Computed values

Q: What does HSE06 hybrid DFT give for O-deficient site (V_O) with added H close to the a-Al2O3/a-SiO2 interface (2.6 Å into the a-Al2O3 from interface 1) (remark: one site in one model)?
A: The total spin magnetization in charge state +1 is 0.00 Bohr magnetons, the shortest interatomic distance from the H atom to a bonded neighbour, Al, charge state +1 is 1.544 Å and the q_IAO(H), charge state +1 is -0.21 e.

Q: What does HSE06 hybrid DFT give for an adatom of Al on the S face on free-standing monolayer WSSe (Janus 2H) (remark: a carrier spreads over the cell; such sites, shapes and spins missed their lab check)?
A: The net magnetic moment from spin at q = 0 is 1 Bohr magnetons, the dNN(Al–S), q = 0 is 2.63 Å, the Al height above the top atomic layer in charge state 0 is 1.81 Å and the Bader charge of Al for the defect in charge state 0 is 0.94 e.

Q: What does HSE06 hybrid DFT give for interstitial O near the interfaces of the HfO2/SiO2 stack on Si(110) (1.1 Å into the amorphous HfO2 from interface 3, the second interface of SiO2 with HfO2, bonded to 3 Hf + 1 O at charge 0, bonded to 2 Hf at charge -2) (remark: one site in one model)?
A: The total spin magnetization in charge state 0 is 0.00 Bohr magnetons, the shortest bond length of the O atom, to O, charge state 0 is 1.480 Å and the q_IAO(O), charge state 0 is -0.40 e.

Task: estimate the r2SCAN+rVV10 result for free-standing graphene with a divacancy whose 4 rim atoms are replaced by N and O in turn (70-atom sheet supercell).
Answer: net spin magnetic moment μs 0.00 Bohr magnetons, radius of the widest straight channel through the sheet (to the nuclei) 1.88 Å, out-of-plane buckling 0.01 Å and largest displacement of an atom as the defect relaxes 0.11 Å

Task: estimate the HSE06 hybrid DFT result for an As vacancy with added F near the interface of Al2O3 on As-terminated In0.5Ga0.5As(001) (1.1 Å into the In0.5Ga0.5As from interface 1, the upper As-terminated (001) face of In0.5Ga0.5As against Al2O3) (remark: one site in one model).
Answer: total spin magnetization in charge state +1 1 Bohr magnetons, shortest interatomic distance from the F atom to a bonded neighbour, Al, charge state +1 1.673 Å, q_IAO(F), charge state +1 -0.58 e and Hirshfeld spin moment of the Ga atom carrying the most spin, charge state +1 0.41 Bohr magnetons

Task: estimate the RPBE-D3(0) on r2SCAN+rVV10 geometries result for one H atom on free-standing monolayer h-BN with a six-atom hole (one ring) whose 6 rim atoms each carry one H (where it lands).
Answer: net spin magnetic moment μs 1 Bohr magnetons

Q: What does HSE06 hybrid DFT give for H interstitial near Si3N4 on both polar faces of GaN (Si3N4/GaN(000-1) (N face) interface 2, 4.9 Å into the GaN, 1 N bonded at q = +1, 3 Ga bonded at q = -1) (remark: one site in one model)?
A: The total spin magnetization in charge state +1 is 0.00 Bohr magnetons, the shortest interatomic distance from the H atom to a bonded neighbour, N, charge state +1 is 1.006 Å and the q_IAO(H), charge state +1 is 0.25 e.

Task: estimate the HSE06 hybrid DFT result for substitutional N on an O site near the amorphous HfO2/amorphous InGaZn4O7 interface (within a-HfO2, 1.7 Å beyond interface 2, first shell of 3 Hf) (remark: one site in one model).
Answer: total spin magnetization in charge state +4 1 Bohr magnetons, shortest interatomic distance from the N atom to a bonded neighbour, O, charge state +4 1.323 Å, q_IAO(N), charge state +4 0.03 e and Hirshfeld spin moment of the N atom carrying the most spin, charge state +4 0.56 Bohr magnetons

Task: estimate the HSE06 hybrid DFT result for C on O's site with added H near the interface of amorphous Al2O3 on β-Ga2O3(-201) (site 3.4 Å deep in the β-Ga2O3 layer from interface 1) (remark: one site in one model).
Answer: total spin magnetization in charge state +2 1 Bohr magnetons and Hirshfeld spin moment of the C atom carrying the most spin, charge state +2 0.51 Bohr magnetons

Q: What does HSE06 hybrid DFT give for interstitial O near the interface of amorphous HfO2 on amorphous SiO2 (1.0 Å into the amorphous HfO2 from interface 2, bonded to 2 Hf + 1 O at charge +2, bonded to 2 Hf + 1 Si at charge -2) (remark: one site in one model; the defect moves or rebonds away from this site)?
A: The total spin magnetization in charge state -2 is 0.00 Bohr magnetons, the shortest interatomic distance from the O atom to a bonded neighbour, Si, charge state -2 is 1.638 Å and the q_IAO(O), charge state -2 is -0.88 e.

Q: What does HSE06 hybrid DFT give for near-interfacial O_i defect in an a-Al2O3/a-InGa3Zn2O8 stack (6.9 Å deep in the amorphous InGa3Zn2O8 measured from interface #2, number of bonds: 2 to O for charge +2 e, 1 to Ga and 2 to In for charge -2 e) (remark: one site in one model; the defect moves or rebonds away from this site; its depth differs with its charge)?
A: The total spin magnetization in charge state -2 is 0.00 Bohr magnetons, the shortest interatomic distance from the O atom to a bonded neighbour, Ga, charge state -2 is 1.825 Å and the q_IAO(O), charge state -2 is -0.80 e.

Q: What does HSE06 hybrid DFT give for a Si vacancy near the interface of SiO2 on Si(111) (4.0 Å into the Si from interface 1, at a site bonded to 4 Si) (remark: one site in one model)?
A: The total spin magnetization in charge state +1 is 1 Bohr magnetons, the R_min(Si-Si) across the vacancy (charge +1) is 2.79 Å and the Hirshfeld spin moment of the Si atom carrying the most spin, charge state +1 is 0.37 Bohr magnetons.

Q: What does HSE06 hybrid DFT give for Hf-substitutional Fe in freestanding ML 1T-HfSe2 (remark: the spin is unsure; a carrier spreads over the cell; such sites, shapes and spins missed their lab check)?
A: The net magnetic moment from spin at q = 0 is 6 Bohr magnetons.

Task: estimate the HSE06 hybrid DFT result for Si on Ga's site with added H near the interface of SiO2 on the polar faces of GaN (3.3 Å deep in GaN, interface 1, Ga-face (0001) GaN/SiO2) (remark: one site in one model).
Answer: total spin magnetization in charge state +2 0.00 Bohr magnetons

Task: estimate the HSE06 hybrid DFT result for interstitial oxygen near the interface between HfO2 and Si(001) (0.7 Å into the Si from interface 1, the upper (001) face of Si against HfO2, bonded to 2 Si at charge 0, bonded to 1 Hf + 2 Si at charge -2) (remark: one site in one model).
Answer: total spin magnetization in charge state -2 0.00 Bohr magnetons, shortest interatomic distance from the O atom to a bonded neighbour, Si, charge state -2 1.659 Å and q_IAO(O), charge state -2 -0.89 e

Task: estimate the HSE06 hybrid DFT result for near-interface oxygen vacancy in a-La2O3/a-SiO2 (within a-La2O3, 4.1 Å beyond interface 1, first shell of 4 La) (remark: one site in one model).
Answer: total spin magnetization in charge state +2 0.00 Bohr magnetons and R_min(La-La) across the vacancy (charge +2) 4.13 Å

Task: estimate the HSE06 hybrid DFT result for V_O with 2 added F near the a-HfO2/a-InGaZnO4 interface (2.0 Å into the a-InGaZnO4 from interface 2) (remark: one site in one model).
Answer: total spin magnetization in charge state 0 0.00 Bohr magnetons

Q: What does HSE06 hybrid DFT give for carbon in place of oxygen plus added hydrogen close to where amorphous Al2O3 meets the (001) surface of bixbyite-phase In2O3 (site in bixbyite In2O3, depth 2.5 Å, origin at interface 1) (remark: one site in one model; the passivant doesn't stay bonded at the defect; its depth differs with its charge)?
A: The total spin magnetization in charge state +4 is 1 Bohr magnetons and the Hirshfeld spin moment of the In atom carrying the most spin, charge state +4 is 0.32 Bohr magnetons.

Task: estimate the HSE06+D3(BJ) result for near-interface V_O, amorphous HfO2 on 1L WS2 (within a-HfO2, 5.1 Å beyond interface 2, first shell of 3 Hf) (remark: one site in one model).
Answer: total spin magnetization in charge state 0 0.00 Bohr magnetons and R_min(Hf-Hf) across the vacancy (charge 0) 3.44 Å

Task: estimate the HSE06-D3(BJ) on r2SCAN+rVV10 geometries result for B/1H-WSe2 (one B atom, pristine free-standing monolayer) (where it comes down on the surface) (remark: bonds of the sheet break open).
Answer: net spin magnetic moment μs 1 Bohr magnetons and computed Γ-point band gap (81-atom sheet supercell) 0.98 eV

Task: estimate the r2SCAN meta-GGA result for one excess Ge atom in amorphous Si-rich silicon nitride (SiN) hydrogenated to 13 at.% H (q = +4, average of the lowest-energy sites of the cells) (remark: the glass is a bond-switching model).
Answer: total spin moment M_tot 0.0 Bohr magnetons

Q: What does HSE06 hybrid DFT give for Ga substituting for Si near the Si3N4/Al0.25Ga0.75N interfaces on both polar faces (2.8 Å into the amorphous Si3N4 from interface 2, the N face, (000-1), of Al0.25Ga0.75N against Si3N4, at a site bonded to 4 N) (remark: one site in one model)?
A: The total spin magnetization in charge state 0 is 1 Bohr magnetons, the shortest interatomic distance from the Ga atom to a bonded neighbour, N, charge state 0 is 1.854 Å, the q_IAO(Ga), charge state 0 is 0.94 e and the Hirshfeld spin moment of the N atom carrying the most spin, charge state 0 is 0.49 Bohr magnetons.

Task: estimate the HSE06 hybrid DFT result for near-interfacial O_i defect in an a-HfO2/a-In3GaZn2O8 stack (interface 2, 4.3 Å into a-In3GaZn2O8, bonds to 1 In + 2 O (q = +2) and to 3 In + 1 Zn (q = -2)) (remark: one site in one model).
Answer: total spin magnetization in charge state -1 1 Bohr magnetons, shortest interatomic distance from the O atom to a bonded neighbour, In, charge state -1 2.087 Å, q_IAO(O), charge state -1 -0.88 e and Hirshfeld spin moment of the O atom carrying the most spin, charge state -1 0.70 Bohr magnetons

Task: estimate the HSE06 hybrid DFT result for a Ga dangling bond with three N back-bonds plus an added Cl atom near the interface between SiO2 and the polar faces of Al0.25Ga0.75N (0.6 Å into Al0.25Ga0.75N from its metal-face (0001) plane, which forms interface 1 with SiO2) (remark: one site in one model; the passivant also bonds to other atoms).
Answer: total spin magnetization in charge state -1 1 Bohr magnetons, shortest interatomic distance from the Cl atom to a bonded neighbour, Al, charge state -1 2.361 Å, q_IAO(Cl), charge state -1 -0.15 e and Hirshfeld spin moment of the Ga atom carrying the most spin, charge state -1 0.47 Bohr magnetons